Compound  Case  Method  Remark  Result
2×1-reconstructed Si(001) with rebonded SB steps, otherwise H-terminated  reaction SiH4(g) → SiH3* + H* (dissociative adsorption) at two neighbouring rebonded atoms at a step's foot (bare Si and bare Si), 4.73 nm² slab cell  RPBE//r²SCAN+rVV10  r2SCAN+rVV10 missed its lab check on barriers  transition-state energy relative to the adsorbed state -0.02 eV; E_TS relative to separated reactants 0.09 eV; ΔE‡_rev 2.20 eV; energetic span of the reaction path (largest rise from any state to a later one) 0.11 eV
alpha-cristobalite SiO₂ (101) surface, single silanol coverage 4.9 /nm²  reaction O-MoCl4* + AlHMe2 → O-MoHCl3* + AlMe2Cl (ligand swap with a co-reactant; following O-H* + MoCl5 → O-MoCl4* + HCl; the grafted Mo is bonded to one O of the surface), 1.63 nm² slab cell  RPBE//r²SCAN+rVV10  not checked against measurements; a lower path may exist  transition-state energy relative to the adsorbed state 0.13 eV; E_TS relative to separated reactants -0.78 eV; barrier for the back reaction of the adsorbed products 0.15 eV; max(E_j − E_i) over all states i and later states j of the reaction path, including the desorbed state 0.13 eV